HSE06-D3//r²SCAN+rVV10 run on CF3COOH adsorbed on dried amorphous SiO2, with strained, exposed Si and 1.4 free OH per nm², coverage 0.69 per nm², reacted: split into C2O2F3 (on Si) and H (on O), 1 O-H bond opened (remark: the same calculation in r2SCAN+rVV10 missed its lab check; one small patch, and a learned potential made the glass; the surface is metastable, as it has a lower form; other products may be lower) finished: reactive adsorption energy from the gas (negative if exothermic) = -2.30 eV
RPBE-D3//r²SCAN+rVV10 run on CO adsorption on NH2- and H-covered Si(100)-2×1, one NH2 and one H per dimer, all NH2 on the same side of the row, coverage 0.85 per nm², reacted: CH2NO (with NH2 from the surface, on Si) (remark: not checked against measurements; other products may be lower) finished: reactive adsorption energy from the gas (negative if exothermic) = -0.70 eV